First-principles data

La7Nb3W4O30 (P-1, no. 2) by r2SCAN meta-GGA -> 5d-projected electron count per W site in the occupied bands 3.0, VBM-referenced center of mass of the occupied W 5d partial DOS -4.17 eV, 2p-projected electron count per O site in the occupied bands 4.8, VBM-referenced center of mass of the occupied O 2p partial DOS -2.05 eV
KV5Te8 (C2/m) by r²SCAN+rVV10 -> 5p-projected electron count per Te site in the occupied bands 4.5, normalized first moment of the occupied Te 5p projected density of states about E_F -3.00 eV
YPdCu2Ga4 (R-3m, no. 166) by r2SCAN meta-GGA -> 4d-projected electron count per Y site in the occupied bands 2.1, normalized first moment of the occupied Y 4d projected density of states about E_F -2.25 eV, 4d-projected electron count per Pd site in the occupied bands 9.3, normalized first moment of the occupied Pd 4d projected density of states about E_F -3.73 eV, 3d-projected electron count per Cu site in the occupied bands 9.7, normalized first moment of the occupied Cu 3d projected density of states about E_F -3.53 eV
ZnMnRuO6 (P42nm, no. 102) by r²SCAN+U -> 3d-projected electron count per Zn site in the occupied bands 9.9, VBM-referenced center of mass of the occupied Zn 3d partial DOS -4.89 eV, 3d-projected electron count per Mn site in the occupied bands 4.8, VBM-referenced center of mass of the occupied Mn 3d partial DOS -4.46 eV, 4d-projected electron count per Ru site in the occupied bands 5.5, VBM-referenced center of mass of the occupied Ru 4d partial DOS -4.71 eV
PbHo2S4 (Pnma, no. 62) by r2SCAN meta-GGA -> 6s-projected electron count per Pb site in the occupied bands 2.0, VBM-referenced center of mass of the occupied Pb 6s partial DOS -6.67 eV, 6p-projected electron count per Pb site in the occupied bands 1.4, 5d-projected electron count per Ho site in the occupied bands 1.8, 3p-projected electron count per S site in the occupied bands 4.8, VBM-referenced center of mass of the occupied S 3p partial DOS -1.75 eV
C8H5KO4 (Pca21) by r²SCAN+rVV10 -> 2p-projected electron count per O site in the occupied bands 4.7, VBM-referenced center of mass of the occupied O 2p partial DOS -3.17 eV
Ca3Pt2 (R-3, no. 148) by r2SCAN meta-GGA -> 5d-projected electron count per Pt site in the occupied bands 9.5, normalized first moment of the occupied Pt 5d projected density of states about E_F -2.86 eV
C13H8Cl4N2 (P-1) by r²SCAN+rVV10 -> 3p-projected electron count per Cl site in the occupied bands 5.1, VBM-referenced center of mass of the occupied Cl 3p partial DOS -3.54 eV